Simulation summary

r²SCAN predicts that LuNiB4 (Pbam) (r2SCAN structure, axes c < a < b) has an average Fermi velocity of 4.01 ×10⁵ m/s. HSE06+rVV10 on r2SCAN+rVV10 geometries gives one Hf atom on free-standing pristine monolayer GaS (remark: the same calculation in r2SCAN+rVV10 missed its lab check; may not be converged; a lower state that displaces an atom of the sheet isn't counted) a binding energy at the most stable site, relative to the free atom (positive = bound) of 2.79 eV.